Calculated properties

crystal & symmetry & system & functional & remark & result \\
\hline
Pt$_{3}$RhSc$_{3}$ & R$\bar{3}$ & - & r²SCAN+SOC & - & mean density of states in a window of roughly ±0.4 eV centred on E$_{F}$ 0.478 states/eV per atom \\
Co$_{4}$FeCr & P$\bar{1}$ & - & DFT (PBEsol) & doubtful & average distance d$_{avg}$ from Fe to the 12 nearest atoms 2.433 angstrom \\
AlCu$_{2}$Sc$_{3}$ & P4/mmm & - & DFT (PBEsol) & - & volume 17.3 A^3/atom \\
TlF & - & (010) film, about 9 Å thick & rVV10 & - & electron affinity χ 2.93 eV \\
WMoS3Te & Pm & sheet, 1 layer & HSE06+D3 & doubtful & ionization potential 5.30 eV \\
ZrRh3Zn2 & P-3m1 & Hf substituting for Zr, 1 in 6 & r²SCAN+SOC & doubtful: it includes the strain energy of another functional's geometry & substitution energy -0.25 eV \\
ordered Cs$_{0.4}$Na$_{0.6}$Br & C2/m & - & DFT (PBEsol) & - & E$_{f}$ -1.75 eV per atom \\
ordered Ga$_{0.6}$Al$_{0.4}$P$_{0.2}$As$_{0.8}$(010) surface & Cm & 6.0 Å film & DFT (PBEsol) & - & E$_{surf}$ 0.83 J m⁻² \\